Calculated properties

| Compound | Symmetry | Method | Electron-phonon resistivity at 300 K [μΩ-cm] |
|---|---|---|---|
| molybdenum mononitride (MoN) | P6₃/mmc, #194 | r2SCAN | 18.8 |
| Ga₄La | I4/mmm, #139 | PBEsol | 23.5 |
| RbK7ZnSn | P3m1 | r2SCAN | 7.1 |
| B₂SZr₂ | P6₃/mmc, #194 | r2SCAN | 11.1 |
| WNiPt | Imm2 | PBEsol | 16.7 |
| HgOSc₃ | Pm3̄m, #221 | r2SCAN | 24.4 |
| AsNiRh | P4/nmm, #129 | r2SCAN | 13.2 |
| La₃OSn | Pm3̄m, #221 | r2SCAN | 43.4 |